DFT results

PBEsol+SOC predicts that tetragonal USnS (P4/nmm) has a calculated energy band gap of 0.0 eV.